First-principles data

| formula | functional | remark | surface reaction energy ΔE, each adsorbate in its own cell [eV] |
|---|---|---|---|
| the reaction cyclo[CCH(O)CH2CHCHCH]* → cyclo[CCH(O)CHCHCHCH]* + H* on Ru(10-11) | r²SCAN+rVV10//rev-vdW-DF2 | not checked against measurements | -0.58 |